{"compound": "ordered GaAs0.8Sb0.2", "space_group": "Cm, #8", "system": "neutral F interstitial, supercell of 30 atoms", "method": "PBEsol", "greatest distance moved by any host atom [Å]": 0.224}
{"compound": "YScNb2O8", "space_group": "P2", "system": "neutral Nb interstitial, 24-atom cell", "method": "PBEsol", "greatest distance moved by any host atom [Å]": 0.260}
{"compound": "Al6As5Sb", "space_group": "P3m1, #156", "system": "neutral As interstitial, supercell of 36 atoms", "method": "PBE", "greatest distance moved by any host atom [Å]": 0.972}
{"compound": "GaAlSbAs", "space_group": "R3m", "system": "neutral Al interstitial, 28-atom cell", "method": "r2SCAN", "greatest distance moved by any host atom [Å]": 2.440}
{"compound": "BN", "space_group": "P-6m2, #187", "system": "neutral B interstitial, supercell of 48 atoms", "method": "rVV10", "greatest distance moved by any host atom [Å]": 0.570}
{"compound": "zinc-blende BeSe", "system": "neutral Se interstitial, supercell of 54 atoms", "method": "PBEsol", "greatest distance moved by any host atom [Å]": 1.153}
{"compound": "HfTe2", "space_group": "P-3m1, #164", "system": "neutral Te interstitial, supercell of 27 atoms", "method": "PBE+D3(BJ)", "remark": "doubtful: the result may have an error that comes from the set-up or the analysis", "greatest distance moved by any host atom [Å]": 2.304}
{"compound": "La2MgIn9", "space_group": "P-3m1, #164", "system": "neutral La interstitial, supercell of 36 atoms", "method": "r2SCAN", "greatest distance moved by any host atom [Å]": 3.786}
{"compound": "GeSb2Te4", "space_group": "R-3m, #166", "system": "neutral Te interstitial, supercell of 28 atoms", "method": "PBEsol", "greatest distance moved by any host atom [Å]": 0.961}
{"compound": "stannite Cu2ZnSnS4", "system": "neutral S interstitial, supercell of 32 atoms", "method": "PBEsol", "greatest distance moved by any host atom [Å]": 0.801}
{"compound": "rock-salt HfC", "space_group": "Fm-3m, #225", "system": "neutral N interstitial, supercell of 32 atoms", "method": "PBE", "greatest distance moved by any host atom [Å]": 0.152}
{"compound": "chalcopyrite MgSiN2", "space_group": "I-42d, #122", "system": "neutral Si antisite on the N site, supercell of 32 atoms", "method": "r2SCAN", "greatest distance moved by any host atom [Å]": 0.506}